Q: What does r²SCAN give for In3GaPAs3 in Cm (+2% biaxial strain in the (001) plane)?
A: The lattice constant a is 14.23 Å, the lattice constant b is 4.288 Å, the lattice constant c is 7.187 Å, the density is 5.167 g/cm³, the mean distance to the nearest neighbour is 2.537 Å and the shortest distance from P to its first shell of neighbours is 2.406 Å.

Task: estimate the PBE+U result for LiGdSn in P63mc.
Answer: lattice constant a 9.452 Å and lattice constant c 7.427 Å

Task: estimate the r²SCAN result for Al10RhCuNi8 in I4/mmm ((001) plane strained biaxially by +1.5%).
Answer: lattice constant a 4.123 Å, lattice constant c 28.55 Å, density 6.199 g/cm³, mean distance to the nearest neighbour 2.494 Å, shortest distance from Ni to its first shell of neighbours 2.482 Å and longest distance from Ni to its first shell of neighbours 2.502 Å

Task: estimate the r²SCAN result for Ni3Te4 in R-3m.
Answer: lattice constant a 3.761 Å, lattice constant c 35.34 Å, density 7.899 g/cm³, mean distance to the nearest neighbour 2.589 Å, shortest distance from Te to its first shell of neighbours 2.535 Å and longest distance from Te to its first shell of neighbours 2.688 Å

Task: estimate the r²SCAN result for orthorhombic PbCsBr3 in Pnma.
Answer: lattice constant a 9.848 Å, lattice constant b 4.610 Å, lattice constant c 16.95 Å, density 5.006 g/cm³ and mean distance to the nearest neighbour 3.117 Å
In experiments on it, a = 5.874 Å (perovskite, on the paper's own axes) and the density is 4.86 g/cm³ (orthorhombic).

Q: What does HSE give for TiCsSe2 in C2/c?
A: The lattice constant a is 7.943 Å, the lattice constant b is 13.04 Å, the lattice constant c is 6.086 Å, the density is 3.854 g/cm³, the mean distance to the nearest neighbour is 2.798 Å and the β of the conventional cell is 112.2 °.

Task: estimate the HSE result for NaLiGeTeO6 in R3 (+2% biaxial strain in the (0001) plane).
Answer: lattice constant a 5.159 Å, lattice constant c 15.86 Å, density 4.446 g/cm³, mean distance to the nearest neighbour 1.957 Å, shortest distance from Li to its first shell of neighbours 1.968 Å and longest distance from Li to its first shell of neighbours 1.968 Å

Q: What does rev-vdW-DF2 give for FeMnS2 in P-4m2 ((001) plane strained biaxially by -1%) (remark: not the ground state; doubtful)?
A: The lattice constant a is 3.623 Å, the lattice constant c is 5.120 Å, the density is 4.322 g/cm³, the mean distance to the nearest neighbour is 2.224 Å, the shortest distance from Fe to its first shell of neighbours is 2.224 Å and the longest distance from Fe to its first shell of neighbours is 2.224 Å.

Q: What does r²SCAN give for PtZrGe2 in P4/nmm (at 8 GPa)?
A: The lattice constant a is 3.825 Å, the lattice constant c is 9.019 Å, the density is 10.86 g/cm³, the mean distance to the nearest neighbour is 2.668 Å, the shortest distance from Zr to its first shell of neighbours is 2.778 Å and the longest distance from Zr to its first shell of neighbours is 3.058 Å.

Task: estimate the r²SCAN result for PdNb2Ta8 in C2/m (uniaxially strained by -1.6% along [010]).
Answer: lattice constant a 16.77 Å, lattice constant b 3.264 Å, lattice constant c 7.355 Å, density 14.87 g/cm³, mean distance to the nearest neighbour 2.834 Å and shortest distance from Nb to its first shell of neighbours 2.830 Å

Q: What does GGA-PBEsol give for V2KS2O in P4/mmm ((001) plane strained biaxially by +1.6%)?
A: The lattice constant a is 3.928 Å, the lattice constant c is 6.832 Å, the density is 3.483 g/cm³, the mean distance to the nearest neighbour is 2.374 Å, the shortest distance from K to its first shell of neighbours is 3.347 Å and the longest distance from K to its first shell of neighbours is 3.940 Å.

Q: What does r²SCAN give for Ni5CuGa4 in P4/mmm (-0.8% biaxial strain in the (001) plane)?
A: The lattice constant a is 2.857 Å, the lattice constant c is 14.32 Å, the density is 9.035 g/cm³, the mean distance to the nearest neighbour is 2.466 Å, the shortest distance from Ni to its first shell of neighbours is 2.434 Å and the longest distance from Ni to its first shell of neighbours is 2.923 Å.